According to CHGNet 0.3.0+D3(BJ) (machine-learned potential), 19H-carborundum (-1.2% (0001) biaxial strain) has a ΔE vs. the undeformed cell of 3.570 meV atom⁻¹ and a direction-averaged in-plane stress σip (positive for tension) of -4.853 GPa.